DFT results

At the RPBE//rev-vdW-DF2 level, the splitting of adsorbed Al(CH3CH(CH2)CH3)3Cl into surface-bound Al(CH3CH(CH2)CH3)3 and one chlorine adatom on the aluminum-terminated (100) face of NiAl (remark: this method puts whole depositions too far uphill) shows a reaction energy relative to isolated adsorbed species, without coadsorbate interactions of -0.08 eV. At the RPBE//rev-vdW-DF2 level, the CHCHCHCHC* → CCHCHCHC* + H* step on the (101) face of Al/Cu-terminated θ-CuAl2 (remark: not checked against measurements) shows a reaction energy relative to isolated adsorbed species, without coadsorbate interactions of 0.52 eV. According to r²SCAN+rVV10//rev-vdW-DF2, the fragmentation of surface-bound Mo(NH3)(PF3)2 into surface-bound Mo(PF3)2 and NH3 on the (001) face of beta-Mo2N terminated by molybdenum and nitrogen (remark: this method puts whole depositions too far uphill; the program warned about an electronic state) has a reaction energy relative to isolated adsorbed species, without coadsorbate interactions of -0.16 eV. At the optB88-vdW//rev-vdW-DF2 level, the CF3C(O)2CC(CF3)O* fragmentation step giving CC(CF3)O* + CF3C(O)O* on an Rh(100) slab (remark: not checked against measurements) shows a reaction energy relative to isolated adsorbed species, without coadsorbate interactions of -0.62 eV. According to rev-vdW-DF2 on r²SCAN+rVV10 geometries, the reaction Zr-O + CH3OH → Zr-OCH3 + H-O of one molecule with one Zr-O bond in a-ZrO2 (at one 2.18 Å bond picked for a low product, with the attacked Zr bonded to 6 O, and the leaving O to 4 Zr at angles of 100°, 103° and 106° to the bond) (remark: the same calculation in r2SCAN+rVV10 missed its lab check on reaction energies; a learned potential made the glass; other bonds change too; the search is unsure in glasses with a metal; the attacked bond doesn't fully break) has an energy of reaction from the separated gas molecule and glass, negative when energetically favored of -0.15 eV. At the RPBE//rev-vdW-DF2 level, the reaction AlCpCl* → AlCl* + (Cp)* on Al-terminated D023-ZrAl3(110) (remark: this method puts whole depositions too far uphill) shows a reaction energy relative to isolated adsorbed species, without coadsorbate interactions of 0.10 eV. At the rev-vdW-DF2//r²SCAN+rVV10 level, the etch step *Ru + *O → RuO(g) (the Ru is an adatom, and takes O from the terrace) on Ru(10-10) with 1.1×10¹⁴ O/cm² on its terrace (0.92 nm² cell) (remark: not checked against measurements; its electronic state is in doubt; r2SCAN+rVV10's magnetism here may be an artefact; the open-shell product is less sure) shows a ΔE to the separated products of 6.50 eV. According to RPBE//rev-vdW-DF2, the reaction Si2Cl6* → 2 SiCl3* on Si/Ti-terminated C54-TiSi2(131) (axes a < b < c) (remark: not checked against measurements) has a reaction energy relative to isolated adsorbed species, without coadsorbate interactions of -2.45 eV. At the r²SCAN+rVV10//rev-vdW-DF2 level, SiHCl3(ads) → SiCl3(ads) + H(ads) on tetragonal WSi2(112) (Si termination, Si precoverage 14.5 nm⁻²) (1.24 nm² cell) (remark: not checked against measurements; an adsorbed state may be short-lived; the surface itself rearranges; the search may have missed a lower arrangement of the layer) shows a reaction energy relative to isolated adsorbed species, without coadsorbate interactions of -1.62 eV. According to r²SCAN+rVV10, the reaction N-SiH2(NHtBu)* + H → N-SiH(NHtBu)* + H2 (hydrogen abstraction by a radical; following N-H* + SiH2(NHtBu)2 → N-SiH2(NHtBu)* + tBuNH2; the grafted Si is bonded to one NH of the surface) on β-Si3N4(0001) surface with 6.0 NH2/nm² and 6.0 NH/nm² (1.50 nm² cell) (remark: not checked against measurements) has an energy of the separated products relative to the separated reactants of -0.64 eV, an E_rxn at the preferred site among those considered (non-interacting reactants to non-interacting products) of -0.71 eV, a net energy change for adsorption plus surface reaction, starting from separated reactants and excluding product desorption of -0.69 eV and a ΔE for desorption of the volatile product of 0.05 eV. According to optB88-vdW//rev-vdW-DF2, the reaction Si2Cl6* → 2 SiCl3* on Ni/Si-terminated NiSi(010) (axes b < a < c) (remark: not checked against measurements) has a reaction energy relative to isolated adsorbed species, without coadsorbate interactions of -1.55 eV. According to rev-vdW-DF2, the reaction BOC(CH3)(CHC(CH3)(O))* → acac* + B* on Ir(100) (acac: acetylacetonate) (remark: not checked against measurements) has a reaction energy relative to isolated adsorbed species, without coadsorbate interactions of 0.17 eV. According to rev-vdW-DF2, the reaction H2* → 2 H* on Si-terminated MnP-type RhSi(011) (axes b < a < c) precovered with 12.6 Si per nm² (1.58 nm² cell) (remark: not checked against measurements; the search may have missed a lower arrangement of the layer) has a reaction energy relative to isolated adsorbed species, without coadsorbate interactions of -0.62 eV. At the PBE0-D3(BJ) on r²SCAN+rVV10 geometries level, the reaction Ge-Ge + H2 → Ge-H + H-Ge of one molecule with one Ge-Ge bond in a-GeSe (at one 2.5 Å bond picked for a low product, with the attacked Ge bonded to 3 Se and 1 Ge, and the leaving Ge to 4 Ge at angles of 82°, 107° and 112° to the bond) (remark: the same calculation in r2SCAN+rVV10 missed its lab check on reaction energies; a learned potential made the glass) shows an energy of reaction from the separated gas molecule and glass, negative when energetically favored of 0.09 eV. According to r²SCAN on r²SCAN+rVV10 geometries, the reaction Ga-O + HCl → Ga-Cl + H-O of one molecule with one Ga-O bond in a-InGaZnO4 (at one 1.87 Å bond picked for a low transition state, with the attacked Ga bonded to 5 O, and the leaving O to 2 Ga and 1 Zn at angles of 115° and 123° to the bond) (remark: the same calculation in r2SCAN+rVV10 missed its lab check on reaction energies; a learned potential made the glass; other bonds change too; the search is unsure in glasses with a metal; the molecule falls apart with no barrier; the attacked bond doesn't fully break; includes a lasting rearrangement of the glass) has an energy of reaction from the separated gas molecule and glass, negative when energetically favored of -0.13 eV. According to optB88-vdW//rev-vdW-DF2, the reaction AlH(acac)* → AlH* + acac* on Al/Cu-terminated η2-CuAl(001) (axes b < c < a) (acac: acetylacetonate) (remark: this method puts whole depositions too far uphill) has a reaction energy relative to isolated adsorbed species, without coadsorbate interactions of 0.92 eV. At the rev-vdW-DF2 on r²SCAN+rVV10 geometries level, the reaction Si-O + HBr → Si-Br + H-O of one molecule with one Si-O bond in BPSG with an atomic ratio B:P:Si = 3:2:14 (modeled as Si28B6P4O75) (at one 1.62 Å bond picked as typical, with the attacked Si bonded to 4 O, and the leaving O to 2 Si at an angle of 142° to the bond) (remark: the same calculation in r2SCAN+rVV10 missed its lab check on reaction energies; the glass is a bond-switching model; the attacked bond doesn't fully break) shows an energy of reaction from the separated gas molecule and glass, negative when energetically favored of 1.34 eV. According to r²SCAN+rVV10//rev-vdW-DF2, the loss of one H atom from adsorbed CHCCC to the Al/Ru-terminated RuAl(110) surface, leaving CCCC* and H* (remark: not checked against measurements; the slab's lower magnetic state isn't used) has a reaction energy relative to isolated adsorbed species, without coadsorbate interactions of -0.16 eV. According to r²SCAN+rVV10//rev-vdW-DF2, the elementary step SiF2I2* + * → SiFI2* + F* on Mo5Si3(110) with Si termination (remark: not checked against measurements) has a reaction energy relative to isolated adsorbed species, without coadsorbate interactions of -0.72 eV. At the r²SCAN on r²SCAN+rVV10 geometries level, the reaction Si-O + H2S → Si-SH + H-O of one molecule with one Si-O bond in organosilicate glass (SiCOH) with CH2 as a quarter of its bridges (modelled as Si32C16O48H32) (mean over 3 typical bonds) (remark: the same calculation in r2SCAN+rVV10 missed its lab check on reaction energies; the glass is a bond-switching model; at some sites the attacked bond doesn't fully break) shows an energy of reaction from the separated gas molecule and glass, negative when energetically favored of 2.03 eV. According to r²SCAN+rVV10//rev-vdW-DF2, the reaction AlCpI2* → AlI2* + (Cp)* on Al-terminated Ni2Al3(10-11) (remark: this method puts whole depositions too far uphill; an adsorbate's ring lies on the surface, and has nearly left its metal) has a reaction energy relative to isolated adsorbed species, without coadsorbate interactions of -0.16 eV. At the rev-vdW-DF2 level, the reaction SiHCl3* → SiHCl2* + Cl* on Ni-terminated δ-Ni2Si(100) (axes b < a < c) precovered with 5.7 Cl per nm² (1.05 nm² cell) (remark: not checked against measurements; the layer rearranges into a higher form than its reference, and a lower one may exist) shows a reaction energy relative to isolated adsorbed species, without coadsorbate interactions of -0.40 eV. At the r²SCAN on r²SCAN+rVV10 geometries level, the reaction Al-O + HF → Al-F + H-O of one molecule with one Al-O bond in a-MgAl2O4 (mean over 3 typical bonds) (remark: the same calculation in r2SCAN+rVV10 missed its lab check on reaction energies; a learned potential made the glass; the search is unsure in glasses with a metal; many such bonds gave no path; at some sites the attacked bond doesn't fully break; at some sites it includes a lasting rearrangement of the glass) shows an energy of reaction from the separated gas molecule and glass, negative when energetically favored of -0.29 eV. According to rev-vdW-DF2//r²SCAN+rVV10, the reaction O-H* + O-SiH3* → (O)2SiH2* + H2 (later ligand exchange; following O-H* + SiH3(NiPr2) → O-SiH3* + HNiPr2; the grafted Si is bonded to one O of the surface) on OH- and H-passivated Si(100)-2×1 with one of each per dimer, lined up on opposite sides of the dimer row (1.18 nm² cell) (remark: not checked against measurements; may be largely strain) has an energy of the separated products relative to the initial state of -0.60 eV, a reaction energy to the bound products, pre-desorption of -0.65 eV and a ΔE for desorption of the volatile product of 0.05 eV.